First-principles data

BiSb(11-20) surface (R3m, rhombohedral), 4.5 Å film; HSE06@PBE (remark: doubtful: the step to a band edge, which was taken from another method's bands, may not hold here); ionization energy 4.4 eV
AlBN2, free-standing 2D crystal; r2SCAN; ionization energy 5.5 eV
FeTi2P2Cl2(010) surface (Cm, monoclinic), 8.2 Å film; PBE (remark: doubtful); ionization energy 4.4 eV
BaHCl, (100)-oriented slab, about 9 Å thick; RPBE; ionization energy 4.9 eV